According to r2SCAN+rVV10, a free-standing (001) film of 6 cation layers cut from antipolar orthorhombic (Pbca) Hf0.5Zr0.5O2 (indexed on a 10.0 × 5.2 × 5.1 Å cell, Hf and Zr in alternate planes, with 5 H2O taken up on each face per 53 Å² cell) (remark: not checked against measurements) has a surface stress component parallel to the 5.24 Å lattice vector (positive = tensile) of -1.92 N/m, a surface stress component perpendicular to the 5.24 Å axis (positive in tension) of -0.81 N/m and a surface shear stress magnitude along the 5.24 Å cell vector of 0.00 N/m.